gas-phase dissociation MnCp(CO)(PH3)⁻ → MnCp(CO)⁻ + PH3
functional: ωB97M-V//ωB97X-D3(BJ)
remark: not checked against measurements; spin-contaminated
energy of dissociation at 0 K: 0.57 eV